DFT results

hexagonal V2ZnN (P63/mmc, #194), neutral vacancy on the vanadium sublattice (v_V), 32-atom supercell, referenced to the pure elements; r2SCAN meta-GGA; ΔEf 2.07 eV
triclinic Ba2Ru3O10 (P-1, #2), neutral hydrogen interstitial defect (H_i), 30-atom supercell, referenced to the pure elements; r2SCAN-L (remark: doubtful: it includes the strain energy of another functional's geometry); ΔEf -1.89 eV
monoclinic Mg2InAl3O8 (C2/m, #12), neutral vacancy on the aluminum sublattice (V_Al) (4-fold site), 28 atoms/cell; r2SCAN meta-GGA; theoretical maximum gap around the Fermi energy 2.463 eV; theoretical HOMO-LUMO energy gap ΔEHL 0.000 eV
orthorhombic Mo12PtSi3 (Pmmm, #47); HSE06 hybrid DFT; density of electronic states g(E) within roughly 0.4 eV on either side of the Fermi level 0.404 states/eV per atom
tetragonal TaNi14Ga (P4/mmm, #123), palladium replacing nickel (Pd_Ni) (site 1 of 5), 1/28 substitution; r2SCAN meta-GGA; density of electronic states g(E) within roughly 0.4 eV on either side of the Fermi level 0.991 states/eV per atom; near-EF spin polarization -61.50 %; net magnetic moment of the simulation cell (spin only) 12.36 Bohr magnetons; maximum atom-resolved spin moment 0.951 Bohr magnetons
(10-10) trigonal CdGa2HfO6 surface (P-3m1, #164), 5.9 Å thick film; DFT-LDA; EA 4.53 eV
NiAl (P-3m1), neutral Ni vacancy (next to 12 Ni), 54-atom cell; r2SCAN meta-GGA; mean outward relaxation of the nearest neighbours around the defect 0.014 Å; max. displacement of host atoms 0.087 Å
orthorhombic Ta3V2Si (Cmmm, #65); GGA-PBEsol; density of electronic states g(E) within roughly 0.4 eV on either side of the Fermi level 0.991 states/eV per atom; energy of mixing ΔE_mix (reference states: V5Si and Ta5Si, both in space group Cmmm) 27.49 meV per atom
tetragonal Ta3IrRh2 (P4/mmm, #123), neutral vacancy on the tantalum sublattice (V_Ta) (next to 8 Rh and 4 Ta), 24 atoms/cell; r2SCAN+SOC; density of electronic states g(E) within roughly 0.4 eV on either side of the Fermi level 0.712 states/eV per atom
δ-Pd2Al3, tantalum replacing aluminum (Ta_Al) (6-fold site), 1/27 substitution; MS-PBEl (remark: doubtful: it includes the strain energy of another functional's geometry); ΔE_sub 2.57 eV
Au3Ag8, (100) film, about 9 Å thick ({510} on the underlying cubic axes), with Zn for the outermost Ag; GGA-PBEsol; theoretical band gap Eg 0.00 eV
HfMoO5 (C2/c); r2SCAN meta-GGA; enthalpy of formation -2.73 eV atom⁻¹
triclinic H2InAsO5 (P-1, #2); M05-2X; theoretical maximum gap around the Fermi energy 8.038 eV; theoretical HOMO-LUMO energy gap ΔEHL 8.038 eV
Mo5Ag2 (I4/mmm), neutral Mo-on-Ag antisite, 35-atom cell, Ag-rich; PET-MAD-S 1.6 (machine-learned potential); ΔEf -0.68 eV
tetragonal SrY2F8 (P4/mmm, #123), sulfur replacing fluorine (S_F), 1/24 substitution; GGA-PBEsol; net magnetic moment of the simulation cell (spin only) 1 Bohr magnetons; maximum atom-resolved spin moment 0.745 Bohr magnetons
trigonal AuCu5Sn3Bi3 (P3m1, #156); mBEEF; density of electronic states g(E) within roughly 0.4 eV on either side of the Fermi level 0.384 states/eV per atom
TiAl3-type Pd3In (I4/mmm), Au substituting for Pd (site 1 of 2), 1 in 24; r2SCAN meta-GGA; ΔE_sub 0.08 eV
Tl2ZnSiTe4 (I-42m), (100) surface, 12.5 Å film; HSE06 hybrid DFT; E_vac − E_VBM 5.81 eV
(110) cubic TaRhCuGa surface (F-43m, #216), 8.6 Å thick film; SevenNet-l3i5+D3(BJ) (machine-learned potential); surface energy γ 1.96 J m⁻²
orthorhombic Ca4PdN2 (Cmcm, #63), scandium replacing calcium (Sc_Ca) (4-fold site), 1/16 substitution; r2SCAN meta-GGA; unit-cell parameter a 3.631 Å; lattice constant b 11.97 Å; lattice parameter c 12.42 Å; ΔV_atom/V_atom -1.208 %
monoclinic Ca2HgBr6 (C2/m, #12); TASK; electron effective mass m* 0.64 m0
(11-20) trigonal Ba2SH2 surface (P-3m1, #164), 8.9 Å thick film; HSE06 hybrid DFT; EA 1.08 eV
orthorhombic AuCu2SbS4 (Fmm2, #42); DFT-LDA; density of electronic states g(E) within roughly 0.4 eV on either side of the Fermi level 0.276 states/eV per atom
tetragonal CdZn2HgSe4 (I-4, #82); DFT-LDA; hole effective mass (harmonic mean over directions) 0.134 m0; polycrystalline shear modulus in the Voigt-Reuss-Hill approximation 18.43 GPa; E_Hill 50.55 GPa; largest normal-mode wavenumber at the simulation cell's Brillouin-zone center 239.9 cm-1; energy of mixing ΔE_mix (reference states: CdHg3Se4 and CdZn3Se4, both in space group I-42m) -0.180 meV per atom; νH 0.371
(100) tetragonal Np2Rh2In surface (P4/mbm, #127), 3.7 Å thick film; GGA-PBEsol; work function φ 3.13 eV
tetragonal BeCdHg6Se8 (P-42m, #111), neutral hydrogen interstitial defect (H_i), 32-atom supercell, referenced to the pure elements; HSE06 hybrid DFT (remark: doubtful: it includes the strain energy of another functional's geometry); ΔEf 1.46 eV
tetragonal InGa2Al5N8 (P-4m2, #115), neutral vacancy on the gallium sublattice (V_Ga), 32 atoms/cell; DFT-LDA; net magnetic moment of the simulation cell (spin only) 3 Bohr magnetons; maximum atom-resolved spin moment 0.237 Bohr magnetons
(100) orthorhombic BeCd2SeTe2 surface (Imm2, #44), 8.4 Å thick film; GGA-PBEsol; EA 3.75 eV
cubic ordered In0.875Al0.125 (Fm-3m, #225), neutral vacancy on the indium sublattice (V_In) (next to 12 In), 32 atoms/cell; r2SCAN meta-GGA; mean outward relaxation of the nearest neighbours around the defect -0.104 Å; max. displacement of host atoms 0.104 Å
chalcopyrite BeSiAs2 (I-42d); MACE-MPA-0+D3(BJ) (machine-learned potential); compression modulus 88 GPa
Cu2ZnSnS4 (I-4), Be substituting for Zn, 1 in 4; BEEF-vdW; theoretical HOMO-LUMO energy gap ΔEHL 0.254 eV
(110) tetragonal Rh4PtAl5 surface (P4/mmm, #123), 6.2 Å thick film; PET-OMat-S (machine-learned potential); surface energy γ 1.59 J m⁻²